Calculated properties

formula  space group  system  method  remark  result
amorphous In-Ga-Zn oxide (In:Ga:Zn = 4:1:1)  -  O atom (bonded to 3 In; 2.99 Å from the defect) at an O vacancy holding one H (charge -1; as H on metal; the missing O was bonded to 2 In and 1 Ga; nearest metals In at 1.7 Å, In at 1.8 Å, In at 2.1 Å, In at 3.0 Å and In at 3.6 Å)  r2SCAN  such values missed their lab check; a learned potential made the glass; it may ionize in a larger cell; metals trap two of the electrons, and in HSE06 such forms are almost never as stable as charge +1  ¹⁷O C_Q 5.58 MHz; electric field gradient asymmetry parameter 0.50
monoclinic Hf0.5Zr0.5O2 (P21/c) alloyed with Sn at 6.25% of the metal sites  -  zero pressure, one Hf15Zr15Sn2O64 SQS  LDA  not checked against measurements  total energy difference with respect to the polar Pca2_1 polymorph -38.9 meV per formula unit
CaCd2 intermetallic  Imma  r²SCAN geometry, a < b < c setting  PBEsol  -  mean Fermi velocity v_F 6.52 ×10⁵ m/s
adsorbate-free Mo (110) facet  -  C atom (bonded to H and 2 O, and to Mo of the surface) of intact adsorbed HCOOH, surface concentration Γ = 0.89 nm⁻²  r2SCAN+rVV10  -  bond length d(C-H) 1.09 Å; smallest bonded C–O distance 1.41 Å; largest bond length d(C–O) 1.46 Å; carbon–molybdenum bond distance to the surface 2.20 Å; height z (z = 0 at the top heavy atom of the adsorbate-free surface) 1.9 Å
extra O atom at an interstitial site in a stack of amorphous HfO2 between Ti3AlC(001) electrodes  -  1.8 Å from the outermost atomic plane of the electrode at interface 2, 7.2×10¹³ cm⁻²  r2SCAN  one site in one model; not checked against measurements  defect formation energy for electrons exchanged with the electrode Fermi level, with respect to O2 molecules -5.48 eV
gaseous B(SiH3)2⁻  -  triplet, anion of: bis(silyl)boron  ωB97X-D3(BJ)  -  Hirshfeld atomic charge of B -0.35 e; Hirshfeld charge on each silyl ligand -0.33 e; Hirshfeld spin population on the B atom 1.19; Hirshfeld spin population on each silyl ligand 0.40
hydroxylated monoclinic ZrO2(-111), with 4.5 bridging OH per nm²  -  reaction OH* + Hacac → acac* + H2O (Hacac = acetylacetone (enol)), 1.33 nm² cell  r2SCAN+rVV10  -  length of the new Zr-O bond in the product 2.17 Å
(In, Nb)-codoped t-ZrO2 (P42/nmc) with dopants on 12.5% and 12.5% of cation sites, respectively  -  zero pressure, one Zr24In4Nb4O64 SQS  PBEsol  not checked against measurements  average high-frequency dielectric constant ε_∞ 5.63
Dy2O3 (dysprosia)  Ia-3  Zr_Dy, Wyckoff site 8a, coordination number 6 with O ligands, mean distance 2.28 Å, optimal growth conditions for this dopant, elemental-referenced chemical potentials -0.18 eV (Zr) and -1.01 eV (Dy)  r2SCAN with HSE06 band edges + a polaron self-interaction correction  the guest's 4f shell is frozen; not checked against measurements  E_f(q = 0, E_F = E_VBM) 0.15 eV
an O vacancy in amorphous Ga2O3  -  180-atom sample no. 1, Fermi level at the conduction band minimum, against ½O2  HISS  a learned potential made the glass; not checked against measurements  formation energy E^f[X^q] of the lowest-energy site, q = +2 4.68 eV; formation energy E^f[X^q] of the lowest-energy site, q = 0 3.54 eV
HfZrO4 (HZO)  Pc  Cu_Hf, net magnetization 3 μB (q = +2), 4 μB (q = +1), metastable geometry for q = +2  HSE06  the same atoms are lower as another defect; may be a broken-symmetry spin state; one charge is never the lowest (negative U); the spin is unsure; the host also self-traps holes; from an extrapolated curve; such barriers missed their lab check, and real ones can be far lower  Marcus activation energy for hole capture by the defect in charge state +1 0.09 eV
Co(CH2CHCH2)(CO)3 + SiH3N(CH3)2 → Co(N(CH3)2)(CO)3 + SiH3CH2CHCH2 (ligand exchange, gas phase)  -  -  ωB97M-V//ωB97X-D3(BJ)  not checked against measurements; part of the path wasn't followed, so the barrier may be higher  Δ‡H at 298 K referenced to the separated reactants (singlet reaction path) 180.2 kJ mol⁻¹
the reaction SiHN(C(CH3)(NCH3))(CH3)* → Me-amd* + SiH* on Si-terminated CoSi2(111)  -  Me-amd: N,N'-dimethylacetamidinate  harmonic transition-state theory on RPBE//rev-vdW-DF2  -  log10 k_f(200 °C) in s⁻¹ 0.3; log10 k_f(300 °C) in s⁻¹ 2.5; log10 k_f(400 °C) in s⁻¹ 4.0; log10 of the reverse rate coefficient in s⁻¹ per surface site at 300 °C, for unit coverages of the reacting species 1.2
A-lanthana  -  Al_La, M_tot = 0 μ_B at q = 0, M_tot = 1 μ_B at q = -1  HSE06  depends on the cell's size; such values missed their lab check  relaxation energy in charge state 0, from the equilibrium geometry of charge state -1 1.05 eV; Huang–Rhys factor for lattice relaxation after the charge-state change -1 → 0, evaluated in charge state 0 33; ħΩ (charge 0, 0/-1 configuration coordinate) 26 meV; ħΩ (charge -1, 0/-1 configuration coordinate) 25 meV
Cu (copper)  Fm-3m  substitutional-interstitial Mn-C pair (Mn on the Cu site), 108-site supercell, pair separation 3.08 Å, 3 common host neighbors, C coordinated by 6 Cu  r2SCAN  -  shortest C-Cu interatomic distance 1.91 Å
amorphous InGaZnO4 with a low mass density of 4.75 g cm⁻³  -  Ga atom (with a share of the trapped electrons; neighbours O at 1.87, 1.88 and 1.89 Å; nearest metal In at 2.70 Å; 1.62 Å from the defect) at an O vacancy (charge 0; the missing O was bonded to 2 In and 1 Ga; nearest metals Ga at 1.6 Å, In at 1.8 Å, In at 2.4 Å, Ga at 3.4 Å and In at 3.6 Å)  LAK on r2SCAN geometries  such values missed their lab check; a learned potential made the glass  ⁷¹Ga quadrupole coupling constant (C_Q) 9.8 MHz; electric field gradient asymmetry parameter 0.57
gaseous RhClBr2  -  name: dibromochlororhodium  ωB97X-D3(BJ)  a ground state's spin is unsure  Hirshfeld atomic charge of Rh 0.40 e; Hirshfeld atomic charge of Cl -0.17 e; Hirshfeld charge q(Br) per atom -0.12 e
H adatom on the Rh(111) surface with an initial H areal density of 13.9 nm⁻²  -  1.01 nm² surface supercell  RPBE//rev-vdW-DF2  the same calculation in rev-vdW-DF2 missed its lab check on clean surfaces  E_f [reference species: H2(g)] -0.32 eV; change in adsorption energy relative to the clean surface (positive = weaker binding) 0.06 eV
bare (0001) face of ruthenium  -  H2 adsorbed on a full inhibitor layer of ethanol (bound by EtOH → C2H5O* + ½ H2; 5.7 per nm²), 1.57 nm² surface unit cell, gas-phase pressure of 10 Pa  transition-state theory on optB88-vdW//r2SCAN+rVV10  r2SCAN+rVV10 missed its lab check on layers' densities and losses; includes a rearrangement of the surface; the adsorbed molecule has a nearly broken bond  log10 of the equilibrium site occupancy (fraction of sites) by the intact molecule at 250 °C, neglecting reactions -9.9
SiO2(101) surface (α-cristobalite) bearing 4.9 OH/nm² as single silanols  -  reaction O-H* + Mo(NtBu)2(NMe2)2 → O-Mo(NtBu)2(NMe2)* + HNMe2 (first ligand exchange), surface cell area 1.63 nm²  ωB97M-V//r2SCAN+rVV10  r2SCAN+rVV10 missed its lab check on barriers; no saddle was found; the barrier from the intact adsorbed state is unknown  energetic span of the reaction path, desorption included (largest rise from any state to a later one) 0.55 eV
AbC/AcB structure of antiparallel (AP) bilayer PtS2  -  strain: -4% biaxial, stacking order: bottom → top, anions: uppercase  HSE06 on r2SCAN+rVV10 geometries  not checked against measurements  avg. ESP at upper-layer atoms minus avg. ESP at lower-layer atoms 67.4 mV
amorphous Ga-Zn oxide (Ga:Zn = 2:1)  -  Ga atom (bonded to 4 O at 1.82 to 1.85 Å), defect-free, quenched sample 2  HSE06 on r2SCAN geometries  such values missed their lab check; a learned potential made the glass  ⁷¹Ga quadrupole coupling constant (C_Q) 18.2 MHz
monoclinic hafnia  P2_1/c  In_Hf–V_O center, charge +2, spin 1/2, on the O site with 3 Hf at a mean 2.08 Å, about C1 symmetry, nucleus: O with 2 Hf at 2.03 to 2.16 Å and 1 In at 2.12 Å, 2.67 Å from the atom with the most spin  DD-PBE0 on HSE06 geometries  -  ¹⁷O hyperfine coupling (A_xx + A_yy + A_zz)/3 -10.3 MHz; A_dip(¹⁷O) (A∥ = A_iso + 2A_dip) -11.4 MHz; quadrupolar coupling constant χ of oxygen-17 -3.11 MHz; Voronoi spin population of the atom 0.063 electrons
otherwise clean Ge(001)-2×1  -  reaction H* + H* → H2(g) (recombinative desorption) at neighbouring atoms of two dimers in one row (Ge-H and Ge-H), 2.56 nm² cell  HSE06-D3(BJ)//r2SCAN+rVV10  r2SCAN+rVV10 missed its lab check on barriers  reaction barrier 1.61 eV; reverse reaction barrier relative to the adsorbed product state 0.75 eV